Simulation summary

- pristine β-Si3N4(0001), C atom (in C2H5; bonded to 2 H and C, and to Si of the surface; one of 2 alike) of reacted GaEt3 (split into C2H5Ga (on N) and 2 × C2H5 (on Si)), adsorbed at a surface density of 0.67 × 10¹⁴ per cm²: r2SCAN ΔSCF on r2SCAN+rVV10 geometries (remark: its lab check passed, but had no case like this; the surface is metastable, as it has a lower form; other products may be lower) C 1s BE (vs. E_vac of the adsorbate-free surface, one-point calibration to experiment) 289.12 eV
- TiN(111), with a full layer of NH in the places of the next N, C atom (bonded to 2 C and O) of intact adsorbed hexafluoroacetylacetone (enol), coverage 1.08 per nm²: RPBE ΔSCF on r2SCAN+rVV10 geometries (remark: its lab check passed, but had no case like this; an idealized termination; a bond of the surface opens) binding energy of the C 1s photoemission line (zero at the Fermi level, calibrated using one measured line) 286.08 eV
- hydroxylated α-Al2O3 (0001) facet with bridge-bonded OH at a surface concentration of 15.3/nm², C atom (in a molecule with no bond to the surface; bonded to 3 H and C; one of 6 alike) of intact adsorbed W(NtBu)2(NMe2)2, adsorbed at a surface density of 0.73 × 10¹⁴ per cm²: r2SCAN ΔSCF on r2SCAN+rVV10 geometries (remark: its lab check passed, but had no case like this) C 1s BE (vs. E_vac of the adsorbate-free surface, one-point calibration to experiment) 289.09 eV
- hydroxylated MgO(111), with 13.1 bridging OH per nm², C atom (in C5H5MgO3; bonded to H and 2 C; C-C 1.36 to 1.50 Å) of the adsorbed product of the step O-Mg(C5H5)* + O3 → O-Mg(C5H5O3)* (earlier: MgCp2 binds at O-H and loses Cp as CpH), coverage 1.09 per nm²: HSE06 ΔSCF on r2SCAN+rVV10 geometries (remark: its lab check passed, but had no case like this; the product may have lower forms) C 1s BE (vs. E_vac of the adsorbate-free surface, one-point calibration to experiment) 286.92 eV